Computed values

a free-standing (100) film of 6 cation layers cut from polar orthorhombic (Pca21) ZrO2, polar axis c, 1×2 cell, bare, doped with 1 Mg for Zr and 1 O vacancy per 51 Å² cell, dopants in the second cation layer by one-shot HSE06 on r²SCAN+rVV10 orbitals and geometries (remark: the same calculation in r2SCAN+rVV10 missed its lab check; the doped film is only metastable with the dopants in the middle; includes a rearrangement of a face with the dopants in the middle) => E_seg relative to the middle of the film (negative means favorable) -0.795 eV per Mg
isolated slab of 6 cation layers cut parallel to the (100) plane of β-Ga₂O₃ (space group C2/m), hkl referred to a 12.2×3.0×5.8 Å cell, p(2×1) surface cell, clean surfaces, 2 Mg substituting Ga and 1 O vacancy per 35 Å², dopants in cation layer 2 by r²SCAN on r²SCAN+rVV10 geometries (remark: the same calculation in r2SCAN+rVV10 missed its lab check) => E_seg relative to the middle of the film (negative means favorable) -0.113 eV per Mg
isolated TiO₂(101) slab of 6 cation layers cleaved from bulk anatase (I41/amd), bare 2×1 supercell of 39 Å² with 1 Mg substituting for Ti and 1 O vacancy, dopants in cation layer 2 from the surface by PBEsol on r²SCAN+rVV10 geometries (remark: the same calculation in r2SCAN+rVV10 missed its lab check) => E_seg relative to the middle of the film (negative means favorable) -0.089 eV per Mg
Pca2_1 Hf₀.₅Zr₀.₅O₂ (001) slab in vacuum (6 cation layers), polar axis c, Hf and Zr in alternating planes, 1×2 cell, with 2 OH⁻ on the positive face and 2 H⁺ on the negative face, doped with 1 Mg for Hf and 1 O vacancy per 53 Å² cell, dopants in the outermost cation layer at the negative face by PBEsol on r²SCAN+rVV10 geometries (remark: the same calculation in r2SCAN+rVV10 missed its lab check; includes a lasting rearrangement of the host; the doped film is only metastable with the dopants in the middle; includes a rearrangement of a face with the dopants in the middle) => E_seg relative to the middle of the film (negative means favorable) -1.076 eV per Mg